Calculated properties

compound; system; method; remark; BDE(0 K) [eV]
FeCl(CO)₂ → FeCl(CO) + CO (gas phase); -; ωB97M-V//ωB97X-D3(BJ); "not checked against measurements; a ground state's spin is unsure"; 0.75
gas-phase dissociation BMe(OMe) → B(OMe) + CH3; -; ωB97M-V//ωB97X-D3(BJ); not checked against measurements; 2.28
gas-phase bond fission of YF₃ yielding YF₂ + F; -; B2GP-PLYP-D3(BJ)//ωB97X-D3(BJ); not checked against measurements; 6.63
gas-phase dissociation tBuNHNH2 → (CH3)2CNHNH2 + CH3; parent molecule: tert-butylhydrazine; CCSD(T)//ωB97X-D3(BJ); not checked against measurements; 3.49
gas-phase dissociation HMe-amd → CH3NC(CH3)NH + CH3; parent molecule: N,N'-dimethylacetamidine; CCSD(T)//ωB97X-D3(BJ); not checked against measurements; 3.33
gas-phase bond fission of TiO(OH)₂ yielding Ti(OH)₂ + O; -; r2SCAN-D4//ωB97X-D3(BJ); not checked against measurements; 7.08
the gas-phase dissociation SiClBr2I → SiClBr2 + I; -; ωB97M-V//ωB97X-D3(BJ); not checked against measurements; 2.98
gas-phase bond fission of SbHBr₂ yielding SbHBr + Br; -; CCSD(T)//ωB97X-D3(BJ); not checked against measurements; 2.68
gas-phase bond fission of NH₂ yielding NH + H; -; r2SCAN-D4//ωB97X-D3(BJ); not checked against measurements; 3.96
gas-phase dissociation ZnMe(NEt2) → Zn(NEt2) + CH3; -; r2SCAN-D4//ωB97X-D3(BJ); not checked against measurements; 3.06
the gas-phase dissociation CHF2CHF2 → CHF2CF2 + H; parent molecule: 1,1,2,2-tetrafluoroethane; B2GP-PLYP-D3(BJ)//ωB97X-D3(BJ); not checked against measurements; 4.30
gas-phase bond fission of OsOF yielding OsF + O; -; B2GP-PLYP-D3(BJ)//ωB97X-D3(BJ); "not checked against measurements; includes a large, rough spin-orbit shift"; 6.21
gas-phase bond fission of WCl₂Br₂ yielding WClBr₂ + Cl; -; CCSD(T)//ωB97X-D3(BJ); not checked against measurements; 3.78
gas-phase dissociation CaMe → Ca + CH3; -; PBE0-D3(BJ)//ωB97X-D3(BJ); not checked against measurements; 1.59
gas-phase dissociation Ge(SiMe3)Cl3 → Ge(SiMe3)Cl2 + Cl; -; PBE0-D3(BJ)//ωB97X-D3(BJ); not checked against measurements; 3.86
gas-phase dissociation Mo(O)Me → MoMe + O; -; PBE0-D3(BJ)//ωB97X-D3(BJ); not checked against measurements; 5.80
the gas-phase dissociation SiFBrI → SiFI + Br; -; ωB97M-V//ωB97X-D3(BJ); not checked against measurements; 1.96
gas-phase dissociation MoO2Cl2(OMe2) → MoO2Cl(OMe2) + Cl; -; PBE0-D3(BJ)//ωB97X-D3(BJ); not checked against measurements; 3.49
gas-phase dissociation 1,3-C4H6 → C2H3 + C2H3; parent molecule: 1,3-butadiene; r2SCAN-D4//ωB97X-D3(BJ); not checked against measurements; 4.62
gas-phase dissociation Mg(OH)(OMe) → Mg(OH) + OCH3; -; r2SCAN-D4//ωB97X-D3(BJ); not checked against measurements; 3.77
W(CO)(NO) → W(NO) + CO (gas phase); -; ωB97M-V//ωB97X-D3(BJ); "not checked against measurements; a ground state's spin is unsure; spin-contaminated"; 1.43
gas-phase bond fission of GeHI₂ yielding GeHI + I; -; ωB97M-V//ωB97X-D3(BJ); not checked against measurements; 1.30
gas-phase dissociation Si(OH)2(OEt)2 → Si(OH)(OEt)2 + OH; -; PBE0-D3(BJ)//ωB97X-D3(BJ); not checked against measurements; 5.64
V–SH bond cleavage in gas-phase V(SH); -; PBE0-D3(BJ)//ωB97X-D3(BJ); "not checked against measurements; a ground state's spin is unsure"; 3.62